Relaxed structures from a DFT study of these cases:
- a Ga vacancy with added H near the interface of Al2SiO5 on GaN(0001)
- a Ga vacancy near the interface of Al2SiO5 on GaN(0001)

They can include metastable forms and reference structures, such as a clean host or a free molecule. Learned potentials proposed many of the starting structures, and made any amorphous part.

A periodic cell (Al30Ga74H5N75O76Si15, charge +4), relaxed in HSE06:
275
Lattice="11.4785 0 0 -0.4415 11.47 0 0.5053 -0.5656 23.5528" pbc="T T T"
N 3.608 0.926 0.047
N 4.988 6.279 0.014
N 0.49 1.668 0.106
N 2.714 3.961 0.108
N 8.102 5.543 0.098
N 10.304 7.839 0.089
N 7.259 8.603 0.074
N 1.004 10.129 0.082
N 9.399 10.87 0.107
Ga 8.477 0.708 0.531
Ga 5.406 1.491 0.488
Ga 3.643 7.531 0.534
Ga 7.595 3.738 0.585
Ga 4.533 4.494 0.556
Ga 1.434 5.299 0.633
Ga 9.895 6.009 0.632
Ga 6.723 6.822 0.626
Ga 5.87 9.832 0.569
Ga 2.827 10.559 0.605
Ga 2.268 2.191 0.706
Ga 10.729 3.005 0.705
Ga 0.602 8.327 0.68
Ga 8.964 9.077 0.736
Ga -0.314 11.378 0.743
N 8.494 0.689 2.517
N 5.418 1.439 2.486
N 4.527 4.465 2.539
N 3.635 7.563 2.55
N 5.873 9.888 2.542
N 2.312 2.183 2.639
N 10.715 2.986 2.649
N 7.618 3.742 2.557
N 1.443 5.297 2.604
N 9.847 6.039 2.607
N 6.752 6.811 2.6
N 0.585 8.326 2.629
N 2.774 10.617 2.58
N 8.977 9.1 2.665
N -0.327 11.375 2.671
Ga 4.962 6.258 3.083
Ga 6.737 0.193 3.173
Ga 3.668 0.922 3.198
Ga 8.932 2.468 3.195
Ga 5.851 3.213 3.158
Ga 2.762 3.988 3.178
Ga 11.166 4.775 3.241
Ga 8.069 5.526 3.186
Ga 1.909 7.059 3.238
Ga 10.299 7.817 3.25
Ga 7.183 8.607 3.18
Ga 4.107 9.348 3.151
Ga 1.024 10.111 3.248
Ga 9.371 10.899 3.242
Ga 0.55 1.695 3.266
N 5.851 3.208 5.137
N 4.961 6.227 5.05
N 4.116 9.36 5.148
N 6.747 0.192 5.153
N 3.652 0.92 5.183
N 0.546 1.692 5.224
N 8.938 2.478 5.173
N 2.742 3.975 5.16
N 11.163 4.781 5.21
N 8.05 5.543 5.191
N 1.935 7.066 5.234
N 10.304 7.832 5.224
N 7.182 8.612 5.162
N 1.011 10.111 5.219
N 9.378 10.894 5.206
Ga 6.676 6.822 5.614
Ga 4.514 4.473 5.708
Ga 3.747 7.553 5.658
Ga 11.592 -0.094 5.83
Ga 8.501 0.7 5.808
Ga 5.411 1.439 5.784
Ga 2.319 2.194 5.8
Ga 10.708 2.987 5.793
Ga 7.6 3.741 5.763
Ga 1.463 5.274 5.8
Ga 9.826 6.049 5.793
Ga 0.601 8.333 5.843
Ga 8.953 9.102 5.788
Ga 5.865 9.891 5.774
Ga 2.779 10.606 5.807
N 6.384 6.906 7.623
N 4.457 4.362 7.683
N 4.128 7.477 7.661
N 11.582 -0.112 7.811
N 8.507 0.71 7.789
N 5.391 1.429 7.763
N 2.296 2.17 7.791
N 10.712 3.003 7.762
N 7.574 3.766 7.75
N 1.47 5.299 7.783
N 9.775 6.061 7.764
N 0.655 8.313 7.835
N 8.956 9.088 7.776
N 5.866 9.914 7.767
N 2.771 10.565 7.807
H 4.676 5.268 8.073
Ga 8.01 5.533 8.343
N 5.231 7.076 8.251
Ga 6.743 0.224 8.406
Ga 3.634 0.909 8.408
Ga 0.516 1.688 8.4
Ga 8.956 2.501 8.377
Ga 5.819 3.2 8.365
Ga 2.716 3.951 8.404
Ga 11.148 4.782 8.376
Ga 10.305 7.823 8.396
Ga 7.205 8.733 8.433
Ga 9.375 10.894 8.444
Ga 1.937 7.017 8.489
Ga 4.153 9.437 8.495
Ga 0.993 10.127 8.491
N 5.785 3.26 10.319
N 11.18 4.797 10.339
N 8.014 5.565 10.264
N 10.316 7.815 10.343
N 7.139 8.574 10.337
N 6.706 0.206 10.382
N 3.613 0.899 10.388
N 0.489 1.706 10.367
N 8.956 2.519 10.35
N 2.746 4.006 10.367
N 2.014 7.066 10.417
N 4.103 9.291 10.408
N 9.304 10.875 10.431
N 0.939 10.163 10.498
Ga 7.572 3.763 10.814
Ga 2.266 2.199 10.901
Ga 9.817 6.048 10.881
O 4.957 6.235 10.908
Ga 8.461 0.749 10.991
Ga 5.358 1.458 10.952
Ga 10.715 3.034 11.003
Ga 1.46 5.294 11.007
Ga 6.749 6.814 10.964
Ga 0.596 8.322 10.986
Ga 8.934 9.046 11.04
Ga 5.851 9.888 11.013
Ga 11.471 -0.03 11.097
Ga 4.471 4.428 11.122
Ga 2.758 10.585 11.092
Ga 3.682 7.609 11.278
H 8.936 8.711 12.532
O 7.434 3.798 12.675
O 9.706 5.618 12.717
O 8.242 1.133 12.845
O 5.356 1.742 12.828
O 2.179 2.105 12.752
O 6.975 6.582 12.817
O 0.916 8.03 12.782
O 5.822 9.776 12.822
O 3.083 10.167 12.815
O 10.996 0.516 12.925
O 11.106 3.242 12.898
O 4.084 4.136 12.927
O 1.292 5.487 12.905
O 3.855 7.266 13.206
Al 6.977 2.243 13.426
Al 8.058 5.276 13.409
Al 11.184 4.922 13.48
Al 0.588 1.851 13.569
Al 3.754 2.059 13.669
Al 2.222 6.694 13.935
Al 5.67 7.108 13.944
Al 9.465 0.417 13.968
O 8.164 10.302 14.032
Si 0.351 8.676 14.173
Si 6.53 9.975 14.225
O 0.941 10.168 14.232
Si 2.579 10.565 14.289
O 10.276 8.432 14.446
O 3.264 0.655 14.531
Si 4.216 4.642 14.471
O 5.493 5.562 14.735
O 6.782 8.38 14.731
O 8.462 4.998 15.039
Al 8.698 8.872 14.962
O 7.092 2.484 15.079
O 4.02 3.135 15.123
O 2.959 5.484 15.136
O 1.121 7.545 15.125
O 0.737 1.817 15.249
O 11.11 5.304 15.222
O 5.938 10.948 15.315
O 9.609 0.911 15.571
O 3.188 9.854 15.6
Si 9.688 4.904 16.022
Al 0.087 6.816 16.548
O 8.774 9.409 16.532
Al 1.104 0.802 16.556
Si 6.645 2.526 16.582
O 10.054 3.453 16.686
O 5.283 1.637 16.823
Al 3.575 2.456 16.848
O 0.749 10.561 16.766
Al 6.163 -0.057 16.978
O 1.893 3.519 16.963
O 9.741 6.226 16.997
Al 2.841 5.099 17.052
O 2.756 0.923 17.223
Al 9.466 1.478 17.18
Al 2.82 10.579 17.171
O 6.74 3.923 17.3
O 1.503 6.216 17.431
O 7.569 1.384 17.464
Al 0.251 3.261 17.471
O 11.249 8.206 17.529
O 3.923 6.615 17.688
O 11.365 1.447 17.827
O 4.1 3.937 17.751
O 6.767 6.825 17.816
Si 0.502 9.518 17.982
Si 8.318 9.743 18.006
O 6.711 10.139 17.965
O 4.384 10.798 18.026
O 2.133 9.139 18.178
Al 8.482 6.732 18.335
O 9.433 -0.203 18.375
Si 5.343 6.896 18.546
Al 2.452 7.393 18.46
Al 5.63 4.109 18.644
O 11.327 4.115 18.922
O 8.599 8.429 18.891
O 9.195 2.496 19.017
O 8.852 5.241 19.248
Al 5.414 9.99 19.228
O 11.399 10.345 19.203
Al 10.875 0.27 19.273
O 4.917 8.288 19.271
Al 7.592 1.738 19.443
Si 9.823 4.009 19.493
O 5.393 5.599 19.578
O 6.248 2.827 19.663
O 7.083 0.167 20.088
O 2.096 6.974 20.05
O 10.737 0.956 20.939
O 10.22 3.699 21.113
O 5.353 10.003 21.069
O 7.845 2.153 21.276
O 1.472 2.573 21.339
O 2.339 4.738 21.33
O 9.396 7.269 21.34
O 8.036 9.828 21.347
O 1.782 -0.371 21.373
O 4.674 2.712 21.434
O 6.353 7.512 21.371
O 2.929 9.021 21.415
Si 6.315 2.993 21.511
O 6.745 4.537 21.52
Al 5.674 5.891 21.535
O 0.311 6.021 21.487
Si 2.418 6.369 21.502
O 4.057 6.681 21.543
O 0.233 8.651 21.481
Si 6.759 10.774 21.497
Al 0.503 4.225 21.598
Al 4.609 8.434 21.582
Al 9.546 2.137 21.69
Al 7.944 8.121 21.724
Al 0.89 1.005 21.801
Al 3.093 3.23 21.807
Si 10.888 7.307 21.877
Si 1.524 9.584 21.855
H 4.046 0.352 22.582
H 8.551 4.993 22.63
H 9.913 10.228 22.642
N 7.202 -0.346 23.264
N 6.373 2.679 23.403
N 2.324 6.521 23.395
N 9.501 1.93 23.528
N 11.695 4.162 23.53
N 4.646 8.744 23.531

A periodic cell (Al30Ga74H5N75O76Si15, charge +4), relaxed in HSE06:
275
Lattice="11.4785 0 0 -0.4415 11.47 0 0.5053 -0.5656 23.5528" pbc="T T T"
N 4.994 6.278 0.011
N 3.61 0.918 0.059
N 0.494 1.665 0.102
N 2.721 3.956 0.107
N 8.106 5.537 0.083
N 10.302 7.838 0.078
N 7.26 8.61 0.069
N 1.008 10.128 0.082
N 9.401 10.87 0.106
Ga 8.474 0.702 0.534
Ga 5.407 1.489 0.497
Ga 3.645 7.526 0.535
Ga 7.596 3.735 0.58
Ga 4.538 4.498 0.559
Ga 1.433 5.291 0.618
Ga 9.898 6.005 0.617
Ga 6.735 6.823 0.612
Ga 5.867 9.826 0.582
Ga 2.83 10.55 0.617
Ga 2.271 2.186 0.705
Ga 10.728 2.999 0.698
Ga 0.598 8.325 0.67
Ga 8.966 9.076 0.733
Ga -0.311 11.376 0.742
N 8.486 0.68 2.521
N 5.418 1.44 2.499
N 7.618 3.736 2.55
N 2.316 2.181 2.642
N 10.71 2.975 2.641
N 4.535 4.48 2.553
N 1.438 5.284 2.584
N 9.856 6.036 2.586
N 6.776 6.814 2.575
N 3.632 7.552 2.55
N 0.581 8.327 2.615
N 5.863 9.876 2.562
N 2.781 10.607 2.598
N 8.979 9.1 2.66
N -0.324 11.374 2.669
Ga 4.997 6.284 3.079
Ga 6.73 0.183 3.185
Ga 3.668 0.916 3.205
Ga 8.928 2.46 3.191
Ga 5.855 3.217 3.159
Ga 2.762 3.992 3.163
Ga 11.162 4.764 3.226
Ga 8.082 5.522 3.174
Ga 1.894 7.047 3.213
Ga 10.297 7.812 3.241
Ga 7.19 8.599 3.194
Ga 4.1 9.324 3.18
Ga 1.021 10.106 3.249
Ga 9.373 10.895 3.241
Ga 0.551 1.693 3.263
N 5.04 6.289 5.042
N 8.089 5.521 5.149
N 6.723 0.181 5.171
N 3.651 0.912 5.193
N 0.555 1.696 5.224
N 8.927 2.462 5.17
N 5.841 3.233 5.159
N 2.751 3.99 5.156
N 11.159 4.755 5.188
N 1.886 7.038 5.188
N 10.299 7.828 5.212
N 7.196 8.615 5.166
N 4.091 9.299 5.207
N 1.009 10.108 5.22
N 9.383 10.901 5.203
Ga 4.522 4.553 5.617
Ga 6.772 6.816 5.697
Ga 3.69 7.468 5.662
Ga 11.595 -0.091 5.83
Ga 8.489 0.687 5.807
Ga 5.403 1.456 5.79
Ga 2.329 2.204 5.787
Ga 10.697 2.974 5.788
Ga 7.612 3.75 5.761
Ga 1.435 5.26 5.794
Ga 9.846 6.038 5.784
Ga 0.59 8.327 5.83
Ga 8.963 9.11 5.799
Ga 5.854 9.859 5.781
Ga 2.775 10.592 5.819
N 4.435 4.794 7.626
N 7.572 3.774 7.749
N 6.874 6.878 7.67
N 3.753 7.017 7.654
N 11.592 -0.093 7.812
N 8.482 0.694 7.786
N 5.371 1.522 7.774
N 2.316 2.206 7.788
N 10.686 2.98 7.76
N 1.408 5.269 7.78
N 9.854 6.05 7.752
N 0.634 8.331 7.823
N 8.982 9.121 7.778
N 5.84 9.872 7.771
N 2.775 10.567 7.821
H 5.97 6.626 8.042
Ga 8.097 5.548 8.324
N 4.151 5.939 8.255
Ga 6.715 0.227 8.395
Ga 3.634 0.924 8.416
Ga 0.509 1.695 8.402
Ga 8.927 2.483 8.374
Ga 5.81 3.315 8.377
Ga 2.624 3.97 8.448
Ga 11.127 4.752 8.383
Ga 10.297 7.831 8.388
Ga 7.22 8.64 8.384
Ga 9.373 10.896 8.441
Ga 1.834 7.003 8.504
Ga 4.145 9.422 8.509
Ga 0.985 10.131 8.494
N 8.947 2.518 10.348
N 5.771 3.311 10.308
N 8.052 5.563 10.274
N 10.318 7.818 10.343
N 7.145 8.591 10.325
N 6.689 0.223 10.367
N 3.61 0.909 10.39
N 0.494 1.716 10.369
N 2.75 4.018 10.375
N 11.184 4.786 10.351
N 1.989 7.067 10.432
N 4.098 9.283 10.404
N 9.305 10.891 10.428
N 0.936 10.168 10.502
Ga 7.583 3.784 10.811
Ga 5.353 1.488 10.937
Ga 2.267 2.207 10.914
Ga 9.833 6.05 10.893
O 5.003 6.295 10.9
Ga 8.451 0.75 10.983
Ga 10.706 3.031 11.011
Ga 1.45 5.302 11.027
Ga 6.81 6.834 10.976
Ga 0.587 8.328 11.002
Ga 8.934 9.059 11.025
Ga 5.862 9.891 10.994
Ga 11.468 -0.023 11.097
Ga 4.477 4.495 11.112
Ga 2.753 10.589 11.09
Ga 3.673 7.609 11.276
H 8.947 8.733 12.522
O 7.438 3.802 12.672
O 9.72 5.624 12.734
O 8.238 1.136 12.839
O 5.353 1.769 12.812
O 2.181 2.118 12.76
O 6.993 6.585 12.83
O 0.916 8.031 12.797
O 5.818 9.815 12.806
O 3.076 10.157 12.81
O 10.997 0.521 12.925
O 11.102 3.239 12.907
O 4.083 4.184 12.91
O 1.292 5.484 12.921
O 3.852 7.267 13.203
Al 6.978 2.25 13.42
Al 8.071 5.275 13.414
Al 11.187 4.918 13.496
Al 0.587 1.852 13.575
Al 3.757 2.056 13.668
Al 2.217 6.704 13.94
Al 5.672 7.108 13.941
Al 9.463 0.423 13.964
O 8.159 10.312 14.029
Si 0.346 8.68 14.184
Si 6.522 9.99 14.212
O 0.939 10.172 14.237
Si 2.579 10.56 14.287
O 10.27 8.438 14.447
O 3.275 0.648 14.522
Si 4.213 4.657 14.463
O 5.493 5.57 14.741
O 6.769 8.395 14.716
O 8.468 4.987 15.044
Al 8.689 8.88 14.954
O 7.089 2.483 15.074
O 4.017 3.144 15.106
O 2.958 5.493 15.14
O 1.115 7.55 15.137
O 11.115 5.299 15.237
O 0.745 1.816 15.253
O 5.932 10.958 15.308
O 9.611 0.917 15.567
O 3.186 9.85 15.599
Si 9.69 4.901 16.031
O 8.771 9.406 16.527
Al 1.104 0.799 16.56
Si 6.644 2.527 16.577
Al 0.087 6.814 16.557
O 10.056 3.45 16.695
O 5.28 1.643 16.816
Al 3.575 2.461 16.842
O 0.75 10.559 16.771
Al 6.16 -0.056 16.973
O 1.897 3.522 16.967
O 9.741 6.225 17.003
Al 2.844 5.105 17.051
O 2.758 0.924 17.216
Al 9.465 1.48 17.178
Al 2.82 10.578 17.171
O 6.747 3.922 17.297
O 1.505 6.216 17.438
O 7.566 1.382 17.459
Al 0.256 3.26 17.477
O 11.248 8.204 17.539
O 4.107 3.943 17.741
O 3.925 6.621 17.692
O 11.367 1.445 17.829
O 6.769 6.826 17.814
Si 0.503 9.517 17.989
Si 8.315 9.743 18.001
O 6.709 10.14 17.957
O 4.383 10.802 18.026
O 2.134 9.14 18.183
Al 8.482 6.733 18.338
O 9.43 -0.203 18.37
Si 5.346 6.903 18.547
Al 2.453 7.394 18.465
Al 5.636 4.113 18.639
O 11.326 4.109 18.931
O 8.595 8.432 18.889
O 9.19 2.49 19.017
O 8.848 5.237 19.248
Al 5.419 10.003 19.233
O 11.397 10.345 19.207
Al 10.871 0.268 19.272
O 4.926 8.295 19.272
Al 7.585 1.731 19.437
Si 9.818 4.004 19.495
O 5.398 5.602 19.576
O 6.247 2.827 19.659
O 7.064 0.158 20.079
O 2.097 6.971 20.054
O 10.737 0.952 20.938
O 10.211 3.691 21.112
O 5.349 10.003 21.078
O 7.838 2.135 21.275
O 1.473 2.569 21.331
O 2.342 4.734 21.329
O 9.395 7.279 21.33
O 8.034 9.839 21.344
O 1.788 -0.373 21.371
O 4.672 2.694 21.43
O 6.357 7.512 21.37
O 2.933 9.015 21.416
Si 6.311 2.984 21.509
O 6.741 4.527 21.518
Al 5.681 5.889 21.532
O 0.299 6.013 21.477
Si 2.427 6.365 21.502
O 4.064 6.677 21.54
O 0.239 8.647 21.478
Si 6.752 10.777 21.502
Al 0.5 4.22 21.587
Al 4.612 8.431 21.584
Al 9.541 2.128 21.689
Al 7.945 8.131 21.721
Al 0.893 1.001 21.797
Al 3.095 3.224 21.804
Si 10.887 7.305 21.868
Si 1.529 9.582 21.855
H 4.05 0.34 22.594
H 8.555 4.981 22.616
H 9.915 10.231 22.641
N 7.198 -0.349 23.271
N 6.371 2.676 23.405
N 2.325 6.517 23.39
N 9.498 1.923 23.526
N 11.695 4.153 23.517
N 4.647 8.738 23.535

A periodic cell (Al30Ga74H5N75O76Si15, charge +3, net moment 1 μB), relaxed in HSE06:
275
Lattice="11.4785 0 0 -0.4415 11.47 0 0.5053 -0.5656 23.5528" pbc="T T T"
N 3.606 0.925 0.05
N 4.987 6.281 0.01
N 0.489 1.667 0.106
N 2.715 3.963 0.113
N 8.099 5.545 0.101
N 10.301 7.839 0.091
N 7.256 8.602 0.08
N 1.004 10.129 0.084
N 9.398 10.869 0.109
Ga 8.476 0.708 0.538
Ga 5.404 1.492 0.495
Ga 7.595 3.739 0.592
Ga 4.534 4.501 0.572
Ga 1.433 5.3 0.641
Ga 9.891 6.009 0.643
Ga 6.718 6.821 0.642
Ga 3.645 7.53 0.551
Ga 5.867 9.83 0.583
Ga 2.826 10.558 0.618
Ga 2.268 2.191 0.712
Ga 10.728 3.005 0.711
Ga 0.6 8.326 0.687
Ga 8.961 9.076 0.747
Ga -0.315 11.378 0.75
N 8.493 0.69 2.518
N 5.417 1.441 2.485
N 5.871 9.886 2.549
N 2.311 2.183 2.639
N 10.713 2.987 2.65
N 7.618 3.744 2.558
N 4.528 4.476 2.552
N 1.44 5.298 2.604
N 9.842 6.04 2.611
N 6.746 6.811 2.607
N 3.636 7.561 2.555
N 0.584 8.325 2.629
N 2.775 10.615 2.585
N 8.974 9.099 2.669
N -0.328 11.375 2.673
Ga 4.961 6.268 3.131
Ga 6.735 0.192 3.182
Ga 3.667 0.922 3.208
Ga 8.93 2.469 3.204
Ga 5.851 3.215 3.168
Ga 2.76 3.99 3.188
Ga 8.063 5.53 3.205
Ga 7.18 8.602 3.204
Ga 4.105 9.343 3.176
Ga 0.549 1.695 3.274
Ga 11.164 4.777 3.251
Ga 1.91 7.06 3.253
Ga 10.298 7.817 3.262
Ga 1.023 10.11 3.26
Ga 9.369 10.897 3.252
N 5.851 3.208 5.134
N 4.96 6.243 5.098
N 6.747 0.192 5.152
N 3.651 0.921 5.183
N 0.545 1.691 5.226
N 8.937 2.478 5.175
N 2.737 3.975 5.156
N 11.159 4.78 5.211
N 8.045 5.544 5.195
N 1.929 7.064 5.23
N 10.303 7.831 5.227
N 7.181 8.608 5.171
N 4.113 9.355 5.157
N 1.01 10.11 5.222
N 9.377 10.894 5.209
Ga 4.51 4.469 5.724
Ga 6.679 6.826 5.691
Ga 3.731 7.557 5.733
Ga 11.591 -0.097 5.84
Ga 8.499 0.699 5.818
Ga 5.411 1.439 5.793
Ga 2.319 2.194 5.809
Ga 10.707 2.987 5.801
Ga 7.597 3.743 5.775
Ga 1.46 5.274 5.813
Ga 9.82 6.048 5.807
Ga 8.952 9.101 5.808
Ga 5.864 9.889 5.792
Ga 2.78 10.605 5.822
Ga 0.602 8.328 5.858
N 4.448 4.33 7.671
N 6.437 6.942 7.69
N 4.026 7.524 7.728
N 11.58 -0.117 7.815
N 8.512 0.713 7.792
N 5.394 1.423 7.764
N 2.292 2.161 7.793
N 10.713 3.004 7.766
N 7.572 3.762 7.754
N 1.467 5.294 7.785
N 9.757 6.059 7.77
N 0.677 8.298 7.839
N 8.959 9.085 7.784
N 5.876 9.929 7.765
N 2.776 10.568 7.81
H 4.698 5.266 8.052
Ga 7.939 5.573 8.317
N 5.135 6.795 8.258
Ga 6.746 0.216 8.406
Ga 3.637 0.899 8.406
Ga 0.514 1.683 8.4
Ga 8.953 2.509 8.375
Ga 5.814 3.196 8.36
Ga 2.716 3.947 8.395
Ga 11.146 4.794 8.372
Ga 2.063 7.021 8.441
Ga 10.319 7.819 8.39
Ga 7.171 8.663 8.387
Ga 4.161 9.374 8.447
Ga 9.368 10.88 8.443
Ga 1.002 10.117 8.482
N 5.786 3.263 10.318
N 11.182 4.797 10.338
N 8.012 5.567 10.259
N 10.322 7.815 10.341
N 7.137 8.576 10.325
N 6.711 0.213 10.382
N 3.616 0.904 10.388
N 0.491 1.705 10.37
N 8.958 2.522 10.351
N 2.748 4.007 10.363
N 2.029 7.066 10.404
N 4.11 9.294 10.395
N 9.307 10.877 10.433
N 0.946 10.161 10.495
Ga 7.574 3.771 10.802
Ga 5.361 1.46 10.947
Ga 2.27 2.201 10.895
Ga 9.812 6.048 10.861
Ga 8.464 0.751 10.984
Ga 10.717 3.036 10.994
Ga 1.465 5.306 10.983
O 4.968 6.244 10.961
Ga 6.759 6.822 10.963
Ga 0.611 8.311 10.963
Ga 8.928 9.043 11.022
Ga 5.855 9.887 10.99
Ga 11.478 -0.036 11.088
Ga 4.473 4.437 11.108
Ga 2.771 10.581 11.072
Ga 3.686 7.619 11.266
H 8.93 8.711 12.52
O 7.439 3.803 12.671
O 9.713 5.624 12.71
O 8.247 1.141 12.844
O 5.36 1.745 12.83
O 2.179 2.108 12.751
O 6.988 6.59 12.823
O 0.932 8.039 12.777
O 5.822 9.797 12.81
O 3.086 10.197 12.811
O 11.001 0.517 12.927
O 11.106 3.244 12.898
O 4.084 4.131 12.923
O 1.298 5.492 12.896
O 3.856 7.282 13.214
Al 6.981 2.25 13.418
Al 8.068 5.282 13.396
Al 11.191 4.928 13.463
Al 0.589 1.855 13.564
Al 3.757 2.07 13.659
Al 2.222 6.706 13.916
Al 5.667 7.111 13.929
Al 9.469 0.421 13.958
O 8.166 10.308 14.022
Si 0.36 8.682 14.163
Si 6.529 9.982 14.21
O 0.947 10.176 14.236
Si 2.584 10.582 14.284
O 10.285 8.438 14.444
O 3.262 0.673 14.542
Si 4.213 4.648 14.462
O 5.488 5.57 14.732
O 6.779 8.389 14.719
Al 8.697 8.873 14.938
O 8.462 5.003 15.031
O 7.094 2.486 15.076
O 4.022 3.143 15.122
O 2.954 5.487 15.13
O 1.125 7.551 15.121
O 0.73 1.823 15.249
O 11.113 5.307 15.213
O 5.943 10.951 15.31
O 9.607 0.905 15.568
O 3.193 9.869 15.598
Si 9.691 4.907 16.009
Al 1.106 0.8 16.548
Al 0.091 6.819 16.533
O 8.77 9.399 16.516
Si 6.643 2.525 16.576
O 10.051 3.454 16.674
O 5.281 1.637 16.818
Al 3.574 2.457 16.836
O 0.754 10.562 16.768
Al 6.162 -0.059 16.97
O 1.893 3.521 16.953
Al 2.841 5.102 17.037
O 9.745 6.225 16.99
O 2.753 0.927 17.226
Al 9.463 1.472 17.173
Al 2.821 10.582 17.17
O 6.737 3.919 17.301
Al 0.249 3.258 17.45
O 1.503 6.217 17.426
O 7.566 1.382 17.462
O 11.253 8.205 17.527
O 4.097 3.937 17.747
O 3.924 6.615 17.688
O 11.364 1.444 17.82
O 6.77 6.82 17.813
Si 0.505 9.516 17.981
Si 8.319 9.738 17.99
O 6.713 10.138 17.958
O 4.386 10.8 18.027
O 2.135 9.138 18.178
Al 8.487 6.729 18.326
O 9.435 -0.209 18.363
Si 5.346 6.895 18.543
Al 2.45 7.389 18.46
Al 5.626 4.106 18.643
O 11.327 4.106 18.907
O 8.603 8.428 18.878
O 9.192 2.492 19.011
O 8.858 5.239 19.243
Al 5.421 9.993 19.228
O 11.398 10.343 19.202
Al 10.874 0.269 19.266
O 4.927 8.29 19.263
Al 7.588 1.737 19.441
Si 9.827 4.004 19.485
O 5.394 5.599 19.575
O 6.245 2.825 19.663
O 7.08 0.161 20.085
O 2.093 6.97 20.051
O 10.736 0.955 20.934
O 10.223 3.695 21.105
O 5.35 10.002 21.07
O 7.843 2.15 21.274
O 1.472 2.573 21.342
O 2.337 4.739 21.333
O 9.393 7.274 21.34
O 8.032 9.826 21.345
O 1.779 -0.373 21.372
O 4.671 2.715 21.433
O 6.352 7.514 21.373
O 2.927 9.018 21.415
Si 6.313 2.994 21.516
O 6.746 4.537 21.516
Al 5.675 5.892 21.543
O 0.3 6.018 21.485
Si 2.422 6.37 21.505
O 4.059 6.682 21.536
O 0.233 8.648 21.483
Si 6.755 10.772 21.501
Al 0.501 4.226 21.607
Al 4.607 8.435 21.593
Al 9.545 2.136 21.691
Al 7.941 8.121 21.735
Al 0.889 1.004 21.803
Al 3.092 3.233 21.815
Si 10.885 7.306 21.882
Si 1.523 9.582 21.86
H 4.043 0.347 22.585
H 8.546 4.997 22.634
H 9.913 10.225 22.645
N 7.2 -0.346 23.264
N 6.371 2.682 23.404
N 2.324 6.523 23.394
N 9.5 1.931 23.527
N 11.692 4.162 23.532
N 4.645 8.743 23.535
